HSE06-D3(BJ)//r²SCAN+rVV10 predicts that tetrakis(tert-butoxo)hafnium adsorbed on a full inhibitor layer of bis(dimethylamino)dimethylsilane (bound by SiMe2(NMe2)2 + H* → SiC4H12N* + C2H7N; 2.1 per nm²) on amorphous SiO2 surface bearing 4.1 OH groups per nm² (in-plane cell area 1.45 nm²) (remark: not checked against measurements; crowded by its periodic images; one patch of a glass that a learned potential made; the slab has a lower form) has an energy change on adsorption of the intact molecule (negative if bound) of -1.00 eV.
optB88-vdW//r²SCAN+rVV10 predicts that triethylaluminium adsorbed on a full inhibitor layer of (dimethylamino)trimethylsilane (bound by SiMe3(NMe2) → SiC5H14N* + ½ H2; 2.0 per nm²), less one molecule per cell, on W (110), bare (in-plane cell area 1.48 nm²) (remark: not checked against measurements) has an energy change on adsorption of the intact molecule (negative if bound) of -2.29 eV.
rev-vdW-DF2//r²SCAN+rVV10 predicts that RuO4 adsorbed on a full inhibitor layer of acetic acid (bound by AcOH + NH2* → C2H3O2* + NH3; 4.3 per nm²) on amorphous Si3N4 with 4.3 NH2 and 4.3 NH per nm² (1.16 nm² cell) (remark: not checked against measurements; one patch of a glass that a learned potential made; the slab has a lower form) has an energy change on adsorption of the intact molecule (negative if bound) of -0.54 eV.
rev-vdW-DF2//r²SCAN+rVV10 gives (cyclopentadienyl)trimethoxohafnium adsorbed on Ru (0001), bare (in-plane cell area 1.01 nm²) (remark: this method missed its lab check on desorption) an energy change on adsorption of the intact molecule (negative if bound) of -2.38 eV.